Simulation summary

HSE06 gives Mo2Cr3C2 (molybdenum chromium carbide) [C2/m, no. 12] (-1.2% uniaxial strain along [100]) (remark: doubtful: the average over energy may be far from the value at the Fermi level itself, and can even change the other way) a density of states N(E) averaged over approximately EF ± 0.2 eV of 0.483 states/eV per atom. DD-r2SCANH predicts that SrTeWO6 [P3, no. 143] (on the lattice of BaTeWO6) has a calculated band gap Eg of 5.16 eV.